Calculated properties

| Compound | Space group | System | Method | Calculated smallest direct gap [eV] | measured |
|---|---|---|---|---|---|
| InGaO3 | R-3 | +1.6% uniaxial strain along [0001] | HSE06+D3(BJ) | 3.501 | unstrained InGaO3 (β-Ga2O3 type, C2/m): band gap 3.3 eV (approximate) |
| cubic perovskite CaSnO3 | Pm-3m, No. 221 | at 2.5 GPa | GGA-PBE | 2.007 | - |
| Ga6P5As | P3m1, No. 156 | - | r²SCAN | 1.704 | - |
| Hf2ZrTiO8 | Pmm2 | - | AM05 | 2.395 | - |